With LAK, we obtain for a two-dimensional structure of tungsten diselenide a mean 2D Young's modulus of 120.2 N/m. Calculations on a two-dimensional structure of ZnCdI₄ with SevenNet-l3i5+D3(BJ) (machine-learned potential) yield a mean 2D Young's modulus of 20.50 N/m. With GGA-PBEsol, we obtain for a two-dimensional structure of In₂SeS a mean 2D Young's modulus of 53.03 N/m. With PET-MAD-S 1.6 (machine-learned potential), we obtain for a two-dimensional structure of molybdenum diselenide a mean 2D Young's modulus of 98.58 N/m. With PET-MAD-S 1.6 (machine-learned potential), we obtain for a two-dimensional structure of Ga₂TeSe a mean 2D Young's modulus of 62.95 N/m. With GGA-PBEsol, we obtain for a sheet of InSe a mean 2D Young's modulus of 51.06 N/m. Calculations on a two-dimensional structure of lead(II) iodide with PET-OMAD-S (machine-learned potential) yield a mean 2D Young's modulus of 10.30 N/m. Calculations on a two-dimensional structure of antimony triselenide with LDA yield a mean 2D Young's modulus of 73.90 N/m. With r²SCAN, we obtain for a two-dimensional structure of SnTi₃S₈ a mean 2D Young's modulus of 71.34 N/m. With GFN1-xTB (tight binding), we obtain for a two-dimensional structure of PtSSe a mean 2D Young's modulus of 47.16 N/m. With PET-OMAD-S (machine-learned potential), we obtain for a two-dimensional structure of W₂MoS₆ a mean 2D Young's modulus of 125.5 N/m. With GGA-PBEsol, we obtain for a two-dimensional structure of molybdenum disulphide a mean 2D Young's modulus of 133.3 N/m. Calculations on a two-dimensional structure of antimony with GGA-PBEsol (remark: doubtful: differences from other cells or methods may come from unequal k-meshes, smearings or other settings) yield a mean 2D Young's modulus of 40.32 N/m. Calculations on a sheet of Pb2SSe with GGA-PBEsol (remark: doubtful) yield a mean 2D Young's modulus of 42.50 N/m. With PET-OMat-S (machine-learned potential), we obtain for a two-dimensional structure of Mo₂Se₃Te a mean 2D Young's modulus of 85.71 N/m. With Stillinger-Weber (force field), we obtain for a two-dimensional structure of Mo₂SSe₃ a mean 2D Young's modulus of 99.54 N/m. With GGA-PBE, we obtain for a two-dimensional structure of V₂Se₃Te a mean 2D Young's modulus of 69.24 N/m and a highest spin magnetic moment among all atomic sites of 1.026 μ_B. With GGA-PBE, we obtain for a two-dimensional structure of tungsten dioxide a mean 2D Young's modulus of 231.0 N/m. With PET-OMat-S (machine-learned potential), we obtain for a two-dimensional structure of Sb₂Se₂Te a mean 2D Young's modulus of 45.75 N/m. Calculations on a two-dimensional structure of MoSeTe with GGA-PBE yield a mean 2D Young's modulus of 88.28 N/m. Calculations on a sheet of PbBr2 with PET-OMat-S (machine-learned potential) yield a mean 2D Young's modulus of 14.28 N/m. With SevenNet-l3i5 (machine-learned potential), we obtain for a two-dimensional structure of GeSb₂S₄ a mean 2D Young's modulus of 52.19 N/m. With LDA, we obtain for a two-dimensional structure of SnCaF₂I₂ a mean 2D Young's modulus of 58.52 N/m. With GGA-PBE, we obtain for a sheet of GeI2 a mean 2D Young's modulus of 23.55 N/m.